Computed values

| Crystal | Space group | Theory | Result |
|---|---|---|---|
| monoclinic Bi<sub>2</sub>La<sub>4</sub>PTe | P2/m, #10 | r2SCAN+rVV10 | volume-normalized absorption cross section of a small nanosphere in water (400–700 nm) 10 μm²/μm³; volume-normalized absorption cross section of a small nanosphere in water (700–1350 nm) 4.2 μm²/μm³ |
| monoclinic Cl<sub>8</sub>CrCsK<sub>2</sub> | P2/m, #10 | HSE06 | calculated VBM–CBM gap 0.0 eV |
| tetragonal BiCa<sub>2</sub>H | P4/nmm, #129 | r²SCAN | Bader partial charge averaged over Ca sites 1.39 e; Bader partial charge averaged over Bi sites -1.98 e; Bader partial charge averaged over H sites -0.81 e |
| cubic Co<sub>2</sub>PdTe<sub>4</sub> | Fd-3m, #227 | r²SCAN | Bader partial charge averaged over Co sites 0.12 e; Bader partial charge averaged over Pd sites -0.24 e; Bader partial charge averaged over Te sites 0.00 e |
| tetragonal IrPt<sub>3</sub>Sc<sub>2</sub>Si<sub>4</sub> | P-4m2, #115 | r²SCAN | modulus of rigidity (G) 63.4 GPa; tensile modulus 171 GPa; lateral contraction ratio ν 0.35; mass density 10.1 g/cm³; bulk modulus B 187 GPa; elastic anisotropy index Aᵁ 0.31 |
| tetragonal Mn<sub>5</sub>ScV<sub>4</sub> | P4/mmm, #123 | r²SCAN | unscreened free-electron (Drude) plasma energy 4.09 eV; minimum principal-axis bare plasma energy ħω_p,min 2.25 eV; lowest plasmon energy 14.85 eV; solar absorptivity of the opaque material 46 %; luminous transmittance of a 10 nm thick film 27 %; hyperbolic bandwidth 0.00 eV |
| Sc2Mg2Hf3 | Cmmm | r²SCAN | Mg quadrupolar coupling magnitude 4.37 MHz; highest ν<sub>NQR</sub>(Mg) 1.17 MHz |
| tetragonal AsLaPdRhSb | P4/nmm, #129 | r²SCAN | per-atom electron population of the occupied Pd(4d) states 9.3; normalized first moment of the occupied Pd 4d projected density of states about E<sub>F</sub> -3.10 eV; per-atom electron population of the occupied Sb(5s) states 1.5; normalized first moment of the occupied Sb 5s projected density of states about E<sub>F</sub> -10.24 eV; per-atom electron population of the occupied Sb(5p) states 3.2; normalized first moment of the occupied Sb 5p projected density of states about E<sub>F</sub> -4.12 eV |
| orthorhombic ordered Hf<sub>0.5</sub>Ti<sub>0.5</sub>Cu<sub>2</sub> | Cmmm, #65 | r²SCAN | second-order elastic constant C<sub>44</sub> 68.6 GPa; second-order elastic constant C<sub>55</sub> 3.0 GPa; second-order elastic constant C<sub>66</sub> 68.4 GPa |
| monoclinic CuPtY<sub>2</sub> | P2<sub>1</sub>/m, #11 | r²SCAN | calculated electronic band gap E<sub>g</sub> with SOC included 0.00 eV |
| hexagonal Br<sub>9</sub>Cs<sub>3</sub>Nb<sub>2</sub> | P6<sub>3</sub>/mmc, #194 | r2SCAN+rVV10 | first-neighbor distance r(Nb–Br) 2.61 angstrom; first-neighbor distance r(Cs–Br) 3.65 angstrom |
| monoclinic K<sub>2</sub>N<sub>4</sub>NpPa | P2/m, #10 | r²SCAN | absolute value of the spin moment μ<sub>S</sub> at the Np site (SOC included) 1.73 μ_B; total spin magnetic moment with spin-orbit coupling 1.88 μB per formula unit |
| monoclinic CdCl<sub>2</sub>FTl | P2<sub>1</sub>/m, #11 | HSE06 | calculated minimum direct energy gap 4.77 eV; calculated electronic band gap E<sub>g</sub> with SOC included 4.56 eV; calculated E<sub>g</sub>^dir (with SOC) 4.72 eV |
| cubic PdPtV<sub>6</sub> | Pm-3, #200 | r²SCAN | color coordinate L* 86; CIELAB a* -1; CIELAB yellow-blue coordinate b* 5; CIELAB chroma C* 6 |
| monoclinic Mn<sub>2</sub>Se<sub>4</sub>Tl | P2/m, #10 | r2SCAN+rVV10 | enthalpy of formation -0.6 eV per atom |
| LaPdGe3 | P2/m | r²SCAN | Ge–Ge nearest-neighbor distance 2.45 angstrom; first-neighbor distance r(Pd–Ge) 2.46 angstrom; first-neighbor distance r(La–Ge) 3.19 angstrom |
| tetragonal Al<sub>5</sub>W<sub>2</sub> | P4/mbm, #127 | r²SCAN | atomic volume 16 Å³ per atom |
| tetragonal Nb<sub>8</sub>Ti | I4/mmm, #139 | r²SCAN | modulus of rigidity (G) 26.9 GPa; tensile modulus 76.5 GPa; lateral contraction ratio ν 0.42; mass density 8.15 g/cm³; bulk modulus B 167 GPa; elastic anisotropy index Aᵁ 2.6 |
| orthorhombic B<sub>4</sub>FeW<sub>3</sub> | Pmm2, #25 | r²SCAN | Bader partial charge averaged over W sites 0.83 e; Bader partial charge averaged over Fe sites 0.59 e; Bader partial charge averaged over B sites -0.77 e |
| orthorhombic CuO<sub>5</sub>RhSr<sub>2</sub> | Cmc2<sub>1</sub>, #36 | r2SCAN+U | enthalpy of formation -1.9 eV per atom |
| trigonal Ca<sub>2</sub>CdF<sub>9</sub>Rb<sub>3</sub> | P-3m1, #164 | HSE06 | calculated VBM–CBM gap 7.5 eV |
| BaLaAl4 | F-43m | r²SCAN | Ba-5d N(E<sub>F</sub>) per eV per Ba atom 0.47; La-5d N(E<sub>F</sub>) per eV per La atom 0.63; La-4f N(E<sub>F</sub>) per eV per La atom 0.11; Al-3p N(E<sub>F</sub>) per eV per Al atom 0.30 |
| trigonal CrO<sub>6</sub>ScTe | P-31c, #163 | r2SCAN+U | electron DOS effective mass 2.3 m0; N<sub>c</sub> at 300 K 8.8e+19 cm⁻³; spacing of the two lowest conduction bands in the spin channel of the CBM 0.00 eV; hole eff. mass 4.2 m0; density of states effective mass of holes 5.2 m0; N<sub>v</sub> at 300 K 2.9e+20 cm⁻³ |
| PtSeS | P21/m | r2SCAN+rVV10 | second-order elastic constant C<sub>46</sub> -15.1 GPa |